| compound | symmetry | system | theory | volume [Å³ per atom] |
|---|---|---|---|---|
| SrCaCu2Bi4 | P4mm | - | SevenNet-0 (machine-learned potential) | 28 |
| Hf3TiCN3 | P4mm | (110) in-plane biaxial strain of -2% | r²SCAN | 11 |